Computed values

Crystal & System & Method & Remark & Result \\
\hline
low-density a-InGaZnO4 (ρ = 5.24 g/cm³) & O atom (neighbours Ga at 1.84 Å (which has 4 O), Ga at 1.96 Å (5 O), In at 2.11 Å (5 O); 2.43 Å from the defect) at an O vacancy (charge +2; the missing O was bonded to 1 In, 1 Ga and 1 Zn; nearest metals In at 2.5 Å, Zn at 2.7 Å, Ga at 2.8 Å, Zn at 3.0 Å and In at 3.1 Å), 1 eV line broadening, absolute energy scale set by the measured peak of ZnO & r2SCAN with half a core hole & such values missed their lab check; a learned potential made the glass & onset of the O K-edge absorption (where the cross-section reaches 0.25 Mb) 532.06 eV; centroid of the O K-edge absorption (over 528 to 548 eV) 538.96 eV; peak energy of the O K-edge absorption (1st of 4 peaks) 535.2 eV; peak energy of the O K-edge absorption (2nd of 4 peaks) 538.9 eV; peak energy of the O K-edge absorption (3rd of 4 peaks) 542.0 eV; peak energy of the O K-edge absorption (4th of 4 peaks) 545.4 eV \\
SiO2 on Si(001) under 1.5% biaxial tension & Si atom (bonded to 4 O at 1.62 to 1.63 Å; 5.8 Å into the amorphous SiO2 from the interface) in a stack & PBEsol ΔSCF on HSE06 geometries & atoms' shifts narrowly missed their lab check; one small model of the interface; the frozen core made Si's shifts 12% too large in test molecules; includes this model's interface dipole & core-level Si 2p binding-energy shift (relative to the mean line inside the Si) 3.88 eV; initial-state part of the Si 2p shift (relative to the mean line inside the Si) 1.50 eV; final-state (screening) part of the Si 2p shift (relative to the mean line inside the Si) 2.38 eV \\
HF adsorption on GaN(0001) covered by OH on 0.75 and H2O on 0.25 of the top Ga atoms & adsorbed as the whole molecule, 0.95 per square nanometre & r2SCAN+rVV10 & not checked against measurements; the slab has an unscreened polarization field; the surface is metastable, as it has a lower form & adsorption energy (negative if bound) -0.96 eV \\
GaAs (F-43m) with Ge on 6.25% of the Ga sites (1.4×10²¹ cm⁻³) & periodic array of neutral dopants, at the undoped r2SCAN lattice & DFT-r2SCAN & the same calculation in HSE06 missed its lab check & change from spin-orbit coupling in the optical effective mass (undoped host with as many electrons in rigid bands) 0.0 % \\
the gas-phase dissociative ionization e⁻ + HCNH → NH⁺ + CH + 2 e⁻ & parent molecule: iminomethyl radical & PBE0-D3(BJ)//ωB97X-D3(BJ) & not checked against measurements; a ground state's spin is unsure & thermochemical threshold energy at 0 K 20.81 eV \\
Si-O bond breaking by H2O in the water-solvated Si(OH)3-OSi(OH)3 cluster model of SiO2 & in pure water, 3 extra waters treated explicitly, associative pathway other than the most favorable one found & r2SCAN-D4/SMD//B3LYP-D4 & this method missed its lab check & Gibbs energy barrier at 25 °C (largest rise from the reactants or any minimum reached first) 75.2 kJ/mol \\
amorphous SiO2 surface carrying 4.1 × 10¹⁴ OH/cm² & band of the bend of OH bonded to Si (mixed with the Si-O stretch of OH bonded to Si; motion of the slab's own bonds; the highest in wavenumber of 4 such; one mode per cell) at the reacting site after the step O-H* + O-MoCl4* → (O)2MoCl3* + HCl (earlier: MoCl5 binds at O-H and loses Cl as HCl), 1.5 nm² per periodic cell & r2SCAN+rVV10 & one small patch, and a learned potential made the glass; the product may have lower forms & share of the named motion in the band 46 % \\
the aqueous cleavage of the Ge-Sn bond of GeH2(OH)-SnH3 (a cluster model of GeSn) by F⁻ & 3 further explicit waters, etchant at 1 mol/L, direct path with no adduct & PBE0-D3(BJ)/SMD//B3LYP-D4 & this method missed its lab check; the change with temperature is unreliable & log10 of the Eyring rate per bond in s⁻¹ (80 °C, 1 mol/L of etchant) -8.0 \\